First-principles data

Q: What does PBEsol give for Cs<sub>2</sub>ScTlCl<sub>6</sub> [Fm-3m]?
A: The B<sub>0</sub> is 22 GPa.

Q: What does PBE give for NiMn [R-3m] (remark: doubtful)?
A: The computed E<sub>g</sub> is 0.00 eV.
As measured, NiMn (L1_0, P4/mmm) has a band gap of 0 eV (a metal, no gap).

Task: estimate the rev-vdW-DF2 result for TaSnS<sub>2</sub>Se<sub>2</sub> [Pm].
Answer: DOS within ~0.4 eV of E<sub>F</sub> 0.324 states/eV per atom

Q: What does r2SCAN give for Zn replacing Al (site 1 of 6) in Al<sub>2</sub>AsSb [P3m1] (16.7% Zn)?
A: The unit-cell edge length a is 4.162 Å, the c-axis length is 20.75 Å, the mean distance between the dopant and its 4 nearest neighbours is 2.504 Å and the change in cell volume per atom is -0.533 %.

Task: estimate the SevenNet-0+D3(BJ) (machine-learned potential) result for InGa<sub>3</sub>Se<sub>4</sub> [Cm].
Answer: atomic volume 26.0 Å3/atom

Q: What does SevenNet-0 (machine-learned potential) give for a neutral Pt monovacancy (site 2 of 2) in TiPt<sub>3</sub> [Cmmm] (under -0.5% of biaxial strain in the (110) plane, 32-atom cell, Pt-rich)?
A: The defect formation energy is 1.35 eV.

Task: estimate the PBEsol result for Cd replacing Li in LiBiHf<sub>2</sub>O<sub>6</sub> [R3] (1 in 4).
Answer: computed widest gap in the density of states around E<sub>F</sub> 2.585 eV and computed occupied-unoccupied gap 0.000 eV

Q: What does r2SCAN give for a (1 0 0) slab of gallium phosphate [I-4] (7.4 Å film)?
A: The VBM depth below vacuum is 8.95 eV.